Calculations on InCrO2Cl2 (space group Pmm2) with DFT (LDA) yield a maximum local spin moment of 3.086 Bohr magnetons.